Calculated properties

PBEsol run on YRh4B4 (P42/nmc, no. 137), r2SCAN lattice parameters and atomic positions finished: ρλ along the a axis at constant λ = 12.1 ×10⁻¹⁶ Ω m², resistivity–mean free path product for transport along c, constant-λ approximation = 17.8 ×10⁻¹⁶ Ω m², constant-mean-free-path ρλ (harmonic mean over the three principal axes) = 13.6 ×10⁻¹⁶ Ω m²
r²SCAN run on NbPd2 (Immm, no. 71) (remark: not checked against measurements) finished: ρλ along the a axis at constant λ = 6.09 ×10⁻¹⁶ Ω m², ρ₀λ product along b (constant mean free path approximation) = 8.05 ×10⁻¹⁶ Ω m², resistivity–mean free path product for transport along c, constant-λ approximation = 15.4 ×10⁻¹⁶ Ω m², (ρ₀λ)_avg, average over transport directions, constant mean free path = 8.49 ×10⁻¹⁶ Ω m²
r²SCAN run on WCoB (Pnma, no. 62), r²SCAN meta-GGA geometry, axes labelled c, a, b from longest to shortest finished: ρλ along the a axis at constant λ = 52.3 ×10⁻¹⁶ Ω m², ρ₀λ product along b (constant mean free path approximation) = 26.9 ×10⁻¹⁶ Ω m², resistivity–mean free path product for transport along c, constant-λ approximation = 46.8 ×10⁻¹⁶ Ω m², constant-mean-free-path ρλ (harmonic mean over the three principal axes) = 38.7 ×10⁻¹⁶ Ω m²
PBEsol run on B2 YRh, r2SCAN lattice parameters and atomic positions finished: ρ₀λ product (constant mean free path approximation) = 15.0 ×10⁻¹⁶ Ω m²
HSE06 run on NaAlSi (P4/nmm, no. 129), r2SCAN lattice parameters and atomic positions finished: ρλ along the a axis at constant λ = 70.3 ×10⁻¹⁶ Ω m², resistivity–mean free path product for transport along c, constant-λ approximation = 1010 ×10⁻¹⁶ Ω m², constant-mean-free-path ρλ (harmonic mean over the three principal axes) = 102 ×10⁻¹⁶ Ω m²
HSE06 run on B2 YAu (Pm-3m), r2SCAN structure finished: ρ₀λ product (constant mean free path approximation) = 12.0 ×10⁻¹⁶ Ω m²
r2SCAN + SOC run on Lu2Au (Pnma, no. 62), r²SCAN meta-GGA geometry, axes labelled c, a, b from longest to shortest finished: ρλ along the a axis at constant λ = 61.2 ×10⁻¹⁶ Ω m², ρ₀λ product along b (constant mean free path approximation) = 30.3 ×10⁻¹⁶ Ω m², resistivity–mean free path product for transport along c, constant-λ approximation = 43.3 ×10⁻¹⁶ Ω m², constant-mean-free-path ρλ (harmonic mean over the three principal axes) = 41.4 ×10⁻¹⁶ Ω m²
HSE06 run on YTe2 (P4/nmm, no. 129), r2SCAN lattice parameters and atomic positions (remark: without dispersion, so weakly bound layers or chains may lie too far apart) finished: ρλ along the a axis at constant λ = 18.3 ×10⁻¹⁶ Ω m², resistivity–mean free path product for transport along c, constant-λ approximation = 13400 ×10⁻¹⁶ Ω m², constant-mean-free-path ρλ (harmonic mean over the three principal axes) = 27.4 ×10⁻¹⁶ Ω m²
PBEsol run on cubic Laves phase Al2Lu (Fd-3m) (remark: not checked against measurements) finished: ρ₀λ product (constant mean free path approximation) = 13.9 ×10⁻¹⁶ Ω m²
LAK run on La3Cu4P4O2 (I4/mmm, no. 139), r2SCAN lattice parameters and atomic positions finished: ρλ along the a axis at constant λ = 24.7 ×10⁻¹⁶ Ω m², resistivity–mean free path product for transport along c, constant-λ approximation = 143 ×10⁻¹⁶ Ω m², constant-mean-free-path ρλ (harmonic mean over the three principal axes) = 34.1 ×10⁻¹⁶ Ω m²
r2SCAN + SOC run on AlB2-type niobium diboride (remark: not checked against measurements) finished: ρλ along the a axis at constant λ = 6.14 ×10⁻¹⁶ Ω m², resistivity–mean free path product for transport along c, constant-λ approximation = 5.88 ×10⁻¹⁶ Ω m², (ρ₀λ)_avg, average over transport directions, constant mean free path = 6.05 ×10⁻¹⁶ Ω m²
LAK run on α-diplatinum silicide, r2SCAN lattice parameters and atomic positions finished: ρλ along the a axis at constant λ = 17.1 ×10⁻¹⁶ Ω m², resistivity–mean free path product for transport along c, constant-λ approximation = 6.31 ×10⁻¹⁶ Ω m², constant-mean-free-path ρλ (harmonic mean over the three principal axes) = 10.9 ×10⁻¹⁶ Ω m²